[r2SCAN] monoclinic SnGe (P21/m), neutral Sn interstitial, Sn-rich environment, 24 atoms per supercell (remark: doubtful: it includes the strain energy of another functional's geometry): energy of formation = 2.8 eV
[PBE+D3] In3Al2GaN6 (Cm), (010) surface, 10.0 Å film: ionization potential (IP) = 5.2 eV